Calculated properties

solution-phase equilibrium [Fe(C$_3$H$_2$O$_4$)(H$_2$O)$_4$]⁺ ⇄ [Fe(C$_3$H$_2$O$_4$)(OH)(H$_2$O)$_3$] + H⁺ (solvent: water), ligand, in any protonation state: malonate / r2SCAN-D4/SMD//B3LYP-D4 with 12 explicit outer waters (remark: the same calculation in ωB97M-V/SMD missed its lab check; the method's mean absolute error on like measurements is 2.6 log units) / pK_a at 25 °C 3.0
[B(OH)$_3$](aq) + H$_2$O ⇌ [B(OH)$_4$]⁻(aq) + H⁺(aq) / PBE0-D3(BJ)/SMD//B3LYP-D4 with 12 explicit outer waters (remark: the same calculation in ωB97M-V/SMD missed its lab check; the method's mean absolute error on like measurements is 2.2 log units) / pK_a at 25 °C 7.8
acid dissociation [Fe(C$_2$H$_3$N$_3$)(H$_2$O)$_5$]²⁺ ⇌ [Fe(C$_2$H$_2$N$_3$)(H$_2$O)$_5$]⁺ + H⁺ in water, ligand, in any protonation state: 1,2,4-triazole / PBE0-D3(BJ)/SMD//B3LYP-D4 with 12 explicit outer waters (remark: the same calculation in ωB97M-V/SMD missed its lab check; the method's mean absolute error on like measurements is 2.2 log units) / pK_a at 25 °C 7.4
solution-phase equilibrium [FeCl(H$_2$O)$_5$]⁺ ⇄ [FeCl(OH)(H$_2$O)$_4$] + H⁺ (solvent: water) / ωB97M-V/SMD//B3LYP-D4 with 12 explicit outer waters (remark: this method missed its lab check; the method's mean absolute error on like measurements is 1.6 log units) / pK_a at 25 °C 7.9 / ΔG° of reaction at 25 °C 45.0 kJ mol⁻¹